Task: estimate the a mean-field microkinetic model on RPBE//rev-vdW-DF2 (worse than guessing on published processes) result for the [RhCl(PF3)2]2/purge/SiH3CH3/purge sequence for thermal RhSi ALD on MnP-structured RhSi(011) with Si termination (cell axes b < a < c) (doses: 10 Pa for 2 s then 100 Pa for 10 s, with 5 s purges) (remark: this model missed its lab check; growth from the precursor alone may be false; some by-products' volatility is assumed; saturation is unsure, as dense layers rebuild the surface; a dose's limit may be the assumed depth at some temperatures).
Answer: lowest temperature of the ALD window (scanned from 50 to 400 °C) 400 °C and highest temperature of the ALD window (scanned from 50 to 400 °C) 400 °C

Q: What does a mean-field microkinetic model on optB88-vdW//rev-vdW-DF2 (worse than guessing on published processes) give for the Ir(Me-amd)(CO)2/O3/H2 thermal ALD process for Ir on Ir(111) (doses: 10 Pa for 2 s then 100 Pa for 10 s then 100 Pa for 10 s, with 5 s purges, Me-amd: N,N'-dimethylacetamidinate) (remark: this model missed its lab check; the model has no sink for the precursor's carbon, so any that stays limits growth)?
A: The lowest temperature of the ALD window (scanned from 50 to 400 °C) is 150 °C.

Task: estimate the a mean-field microkinetic model on optB88-vdW//rev-vdW-DF2 (worse than guessing on published processes) result for ruthenium deposition on Ru(10-15) via successive (η6-PhEt)Ru(η4-butadiene) and H2O thermal ALD half-cycles (doses: 10 Pa for 2 s then 100 Pa for 10 s, with 5 s purges, PhEt: ethylbenzene) (remark: this model missed its lab check; every site acts as a step edge in the model; the precursor already loosens a ligand as it lands; the model has no sink for the precursor's carbon, so any that stays limits growth).
Answer: lowest temperature of the ALD window (scanned from 50 to 400 °C) 175 °C

Task: estimate the a mean-field microkinetic model on rev-vdW-DF2 (worse than guessing on published processes) result for thermal ALD of MoSi2 films on a (10-11)-oriented, Si-terminated hexagonal MoSi2 substrate by successive exposures to MoF6 and SiH4 (doses: 10 Pa for 2 s then 100 Pa for 10 s, with 5 s purges) (remark: this model missed its lab check; some by-products' volatility is assumed; saturation is unsure, as dense layers rebuild the surface; a dose's limit may be the assumed depth at some temperatures).
Answer: lowest temperature of the ALD window (scanned from 50 to 400 °C) 150 °C and highest temperature of the ALD window (scanned from 50 to 400 °C) 400 °C

Q: What does a mean-field microkinetic model on r2SCAN+rVV10//rev-vdW-DF2 (worse than guessing on published processes) give for thermal atomic layer deposition of CoSi on the Co/Si-terminated (100) surface of CoSi by sequential exposure to Co(acac)3, SiHCl3 and H2 (doses: 10 Pa for 2 s then 100 Pa for 10 s then 100 Pa for 10 s, with 5 s purges, acac: acetylacetonate) (remark: this model missed its lab check; the model has no sink for the precursor's carbon, so any that stays limits growth; some by-products' volatility is assumed; the slab's lower magnetic state isn't used)?
A: The lowest temperature of the ALD window (scanned from 50 to 400 °C) is 350 °C.

Task: estimate the a mean-field microkinetic model on optB88-vdW//rev-vdW-DF2 (worse than guessing on published processes) result for thermal ALD of Rh on Rh(111) using Rh(hfac)(CO)2 followed by N2O (doses: 10 Pa for 2 s then 100 Pa for 10 s, with 5 s purges, hfac: hexafluoroacetylacetonate) (remark: this model missed its lab check; the model has no sink for the precursor's carbon, so any that stays limits growth; the window has gaps).
Answer: lowest temperature of the ALD window (scanned from 50 to 400 °C) 200 °C

Q: What does a mean-field microkinetic model on RPBE//rev-vdW-DF2 (worse than guessing on published processes) give for thermal atomic layer deposition of Mo on Mo(110) using Mo(CH2CHCHCH2)3, O2 and NH3, pulsed in that order (doses: 10 Pa for 2 s then 100 Pa for 10 s then 100 Pa for 10 s, with 5 s purges) (remark: this model missed its lab check; depends on steps whose barriers are unknown; the precursor already loosens a ligand as it lands; the model has no sink for the precursor's carbon, so any that stays limits growth; saturation is unsure, as dense layers rebuild the surface)?
A: The lowest temperature of the ALD window (scanned from 50 to 400 °C) is 325 °C.

Task: estimate the a mean-field microkinetic model on r2SCAN+rVV10//rev-vdW-DF2 (worse than guessing on published processes) result for thermal ALD of Ni2Si on Ni-terminated δ-Ni2Si(100) (axes b < a < c) from Ni(dmap)2, then SiHCl3, then H2 (doses: 10 Pa for 2 s then 100 Pa for 10 s then 100 Pa for 10 s, with 5 s purges, dmap: 1-dimethylamino-2-propoxide) (remark: this model missed its lab check; growth from the precursor alone may be false; the model has no sink for the precursor's carbon, so any that stays limits growth; some by-products' volatility is assumed; the window has gaps; a dose's limit may be the assumed depth at some temperatures).
Answer: lowest temperature of the ALD window (scanned from 50 to 400 °C) 100 °C

Task: estimate the a mean-field microkinetic model on optB88-vdW//rev-vdW-DF2 (worse than guessing on published processes) result for thermal ALD of RhAl on Al/Rh-terminated RhAl(110) from RhF6, then Al(CH3)3, then H2 (doses: 10 Pa for 2 s then 100 Pa for 10 s then 100 Pa for 10 s, with 5 s purges) (remark: this model missed its lab check; saturation is unsure, as dense layers rebuild the surface; a dose's limit may be the assumed depth at some temperatures; near this end, the cycles swing, perhaps falsely, and their mean is taken).
Answer: lowest temperature of the ALD window (scanned from 50 to 400 °C) 375 °C and highest temperature of the ALD window (scanned from 50 to 400 °C) 400 °C

Q: What does a mean-field microkinetic model on r2SCAN+rVV10//rev-vdW-DF2 (worse than guessing on published processes) give for thermal ALD of WSi2 on Si-terminated tetragonal WSi2(112) from WCl5, then Si3H8 (doses: 10 Pa for 2 s then 100 Pa for 10 s, with 5 s purges) (remark: this model missed its lab check; some by-products' volatility is assumed; saturation is unsure, as dense layers rebuild the surface; a dose's limit may be the assumed depth at some temperatures)?
A: The lowest temperature of the ALD window (scanned from 50 to 400 °C) is 400 °C and the highest temperature of the ALD window (scanned from 50 to 400 °C) is 400 °C.

Q: What does a mean-field microkinetic model on rev-vdW-DF2 (worse than guessing on published processes) give for thermal ALD of TiSi2 on Si-terminated C54-TiSi2(111) from TiCl4, then Si2H6 (doses: 10 Pa for 2 s then 100 Pa for 10 s, with 5 s purges) (remark: this model missed its lab check; some by-products' volatility is assumed; saturation is unsure, as dense layers rebuild the surface; rests on which adsorbates are assumed to crowd each other)?
A: The lowest temperature of the ALD window (scanned from 50 to 400 °C) is 325 °C and the highest temperature of the ALD window (scanned from 50 to 400 °C) is 400 °C.

Task: estimate the a mean-field microkinetic model on r2SCAN+rVV10//rev-vdW-DF2 (worse than guessing on published processes) result for thermal ALD of IrSi on Si-terminated IrSi(011) (axes b < a < c) from Ir(C2H4)2Cp, then SiCl4, then H2 (doses: 10 Pa for 2 s then 100 Pa for 10 s then 100 Pa for 10 s, with 5 s purges) (remark: this model missed its lab check; growth from the precursor alone may be false; the model has no sink for the precursor's carbon, so any that stays limits growth).
Answer: lowest temperature of the ALD window (scanned from 50 to 400 °C) 350 °C